Simulation summary

Calculations on strontium lanthanum palladium antimonide (SrLaPd₂Sb₂) (P3̄m1) with vdW-DF yield a B0 of 59 GPa.

With GFN1-xTB (tight binding), we obtain for AlAsGa₄P₄ (Imm2) a B0 of 67 GPa.

With DFT (PBEsol), we obtain for Ca₃AgGa₂ intermetallic (P4/mmm) a B0 of 42 GPa.

Calculations on VMn₂ intermetallic (C2/m) with DFT (PBEsol) yield a B0 of 269 GPa.

Calculations on gallium aluminum antimonide (Ga₃Al₄Sb₇) (I4̄m2) with DFT (PBEsol) yield a B0 of 53 GPa.

Calculations on manganese antimonide (MnSb₂) (I4/mcm) with DFT (PBEsol) yield a B0 of 71 GPa.

With DFT (PBEsol), we obtain for Ga₃InP₃Sb (P3m1) a B0 of 68 GPa.

With DFT (PBEsol), we obtain for silver bromide (AgBr) (F4̄3m) a B0 of 37 GPa. Experiment gives AgBr (Fm-3m) a bulk modulus of 40.6 GPa.

With MACE-MPA-0 (machine-learned potential), we obtain for Na₂O₆TeTi (R3̄) a B0 of 138 GPa.

Calculations on calcium magnesium antimonide (CaMgSb) (I4/mmm) with PET-OMAD-S (machine-learned potential) yield a B0 of 44 GPa.

With DFT (PBEsol), we obtain for Fe2Ni4MgHgN2 (I4/mmm) a B0 of 191 GPa.

Calculations on BrCl₂K (P6₃/mmc) with PET-MAD-S 1.6 (machine-learned potential) yield a B0 of 11 GPa.

Calculations on yttrium thallium bismuth sulfide (YTl₂BiS₄) (P2/m) with SevenNet-0 (machine-learned potential) yield a B0 of 43 GPa.

Calculations on LiMg₃Zn₆Al₂ intermetallic (R3m) with MACE-MPA-0 (machine-learned potential) yield a B0 of 52 GPa.

Calculations on MnRuNiAl intermetallic (F4̄3m) with DFT (PBEsol) yield a B0 of 205 GPa.

Calculations on LiAgPbF6 (P312) with DFT (PBEsol) yield a B0 of 33 GPa.